Simulation summary

When CH3C(O)CHCHCHCH on Rh(111) is calculated with rev-vdW-DF2, the shortest interfacial C–Rh bond, adsorbate C to surface Rh is 2.04 angstrom, the shortest interfacial O–Rh bond, adsorbate O to surface Rh is 2.19 angstrom, the longest C-C bond length in the adsorbate is 1.51 angstrom and the C–O bond length in the adsorbate is 1.35 angstrom.